First-principles data

Task: estimate the G0W0 from r²SCAN result for Bi2Ca2Ba2S [I4/mmm].
Answer: complexity factor of the holes by G0W0 2.7, hole mass by G0W0, in the lightest direction 0.14 mₑ, hole mass by G0W0, in the heaviest direction 3.89 mₑ, assured complexity factor of the holes by G0W0 2.7 and assured density-of-states mass of the holes by G0W0 0.41 mₑ

Q: What does G0W0 from r²SCAN give for Sn3Zn2O8 [P4332]?
A: The complexity factor of the holes by G0W0 is 5.3, the hole mass by G0W0, in the lightest direction is 4.23 mₑ, the hole mass by G0W0, in the heaviest direction is 4.23 mₑ, the assured complexity factor of the holes by G0W0 is 5.3 and the assured density-of-states mass of the holes by G0W0 is 12.79 mₑ.

Task: estimate the G0W0 from r²SCAN result for ZnCd4S5 [R3m].
Answer: complexity factor of the holes by G0W0 1.1, hole mass by G0W0, in the lightest direction 0.85 mₑ, hole mass by G0W0, in the heaviest direction 3.85 mₑ, assured complexity factor of the holes by G0W0 1.1 and assured density-of-states mass of the holes by G0W0 1.23 mₑ

Q: What does G0W0 from r²SCAN give for hexagonal perovskite Ta4Ba5O15?
A: The complexity factor of the holes by G0W0 is 1.3, the assured complexity factor of the holes by G0W0 is 1.3 and the assured density-of-states mass of the holes by G0W0 is 3.76 mₑ.

Task: estimate the G0W0 from r²SCAN result for ilmenite SnCdO3 [R-3].
Answer: complexity factor of the holes by G0W0 7.6, hole mass by G0W0, in the lightest direction 1.93 mₑ, hole mass by G0W0, in the heaviest direction 5.03 mₑ, assured complexity factor of the holes by G0W0 4.9 and assured density-of-states mass of the holes by G0W0 8.70 mₑ

Q: What does G0W0 from r²SCAN give for cation-ordered wurtzite WZn3N4?
A: The complexity factor of the holes by G0W0 is 0.9, the hole mass by G0W0, in the lightest direction is 1.12 mₑ, the hole mass by G0W0, in the heaviest direction is 1.66 mₑ, the assured complexity factor of the holes by G0W0 is 0.9 and the assured density-of-states mass of the holes by G0W0 is 1.31 mₑ.

Task: estimate the G0W0 from r²SCAN result for ilmenite-type TiZnO3.
Answer: complexity factor of the holes by G0W0 7.6, hole mass by G0W0, in the lightest direction 1.54 mₑ, hole mass by G0W0, in the heaviest direction 1.63 mₑ, assured complexity factor of the holes by G0W0 6.7 and assured density-of-states mass of the holes by G0W0 5.13 mₑ

Q: What does G0W0 from r²SCAN give for InSbTe3 [R3m]?
A: The complexity factor of the holes by G0W0 is 3.0, the hole mass by G0W0, in the lightest direction is 0.26 mₑ, the hole mass by G0W0, in the heaviest direction is 0.31 mₑ, the assured complexity factor of the holes by G0W0 is 3.0 and the assured density-of-states mass of the holes by G0W0 is 0.58 mₑ.